Computed values

The band of the O-H stretch of OH bonded to Mo (one mode per cell) at the reacting site after the step O-MoCl4* + H2O → O-MoCl3(OH)* + HCl (earlier: MoCl5 binds at O-H and loses Cl as HCl) on OH-terminated α-Al2O3(0001) with 15.3 bridging OH nm⁻² (1.4 nm² cell) was studied in DFT-PBEsol (remark: such values missed their lab check in r2SCAN+rVV10; the product may have lower forms), where its harmonic wavenumber equals 3562 cm-1.

Within DFT-PBEsol, the band of the rock of NH2 bonded to Ga (4 modes per cell) at the reacting site before the step N-H* + HfCl4 → N-HfCl3* + HCl on GaN(10-10) slab with a single H adsorbed on every top-layer N and a single NH2 on every top-layer Ga (1.0 nm² cell) is found to have a harmonic wavenumber (intensity-weighted mean) of 840 cm-1.

Within rev-vdW-DF2, the band of the bend of OH bonded to two Zn (the higher in wavenumber of 2 such; one mode per cell) at the reacting site after the step O-H* + Si(OEt)4 → O-Si(OEt)3* + EtOH on amorphous InGaZnO4 surface with 6.9 OH groups per nm² (1.2 nm² cell) (remark: such values missed their lab check in r2SCAN+rVV10; one small patch, and a learned potential made the glass; the product may have lower forms) is found to have a harmonic wavenumber of 915 cm-1.

A Zr-for-In substitution complexed with an O self-interstitial in cubic In2O3 (charge -1, C1 symmetry, local vibrational mode: the 3rd highest of 5, mostly of atoms other than the defect's O) was studied in RPBE at r²SCAN's lattice (remark: its lab check passed, but had no case like this; may lie within the host's longitudinal optical band), where its harmonic wavenumber (80-site cell, one k-point) equals 673 cm-1.